Task: estimate the HSE06 hybrid DFT result for C$_{16}$Co$_{2}$F$_{24}$Se$_{8}$ [P$\bar{1}$, triclinic] (lattice fixed to that of C$_{16}$Co$_{2}$F$_{24}$S$_{8}$) (remark: doubtful: the run may have ended in a false, metastable or unconverged electronic or spin state).
Answer: total magnetic moment per atom 0.00 Bohr magnetons per atom

Task: estimate the AM05+U result for Cu6TaVTe8 [P-4m2].
Answer: electron effective mass m* 1.78 m_e